First-principles data

| Crystal | Space group | Method | Result |
|---|---|---|---|
| Ti-V-Ga compound Ti2VGa | P4/mmm, no. 123 | DFT (r2SCAN) | electron occupation of the 4p subshell per gallium atom 2.6; centre of gravity of the occupied Ga 4p states with respect to the Fermi energy -2.77 eV |
| ZrCu2Zn20 | Fd-3m | DFT (r2SCAN) | electron occupation of the 4d subshell per zirconium atom 4.1; centre of gravity of the occupied Zr 4d states with respect to the Fermi energy -1.87 eV; electron occupation of the 3d subshell per copper atom 9.8; centre of gravity of the occupied Cu 3d states with respect to the Fermi energy -3.97 eV; electron occupation of the 3d subshell per zinc atom 10; centre of gravity of the occupied Zn 3d states with respect to the Fermi energy -7.82 eV |
| sodium calcium neptunium sulfide (Na3Ca2NpS6) | C2/m, no. 12 | DFT (r2SCAN) | electron occupation of the 6d subshell per neptunium atom 2.6; electron occupation of the 5f subshell per neptunium atom 3.9; occupied Np 5f band center relative to the valence band maximum -0.99 eV; electron occupation of the 3p subshell per sulfur atom 5.0; occupied S 3p band center relative to the valence band maximum -1.71 eV |
| GeO2 | I4/m, no. 87 | DFT (r2SCAN) | electron occupation of the 4s subshell per germanium atom 0.6; occupied Ge 4s band center relative to the valence band maximum -7.60 eV; electron occupation of the 4p subshell per germanium atom 0.9; occupied Ge 4p band center relative to the valence band maximum -4.40 eV; electron occupation of the 2p subshell per oxygen atom 5.0; occupied O 2p band center relative to the valence band maximum -2.59 eV |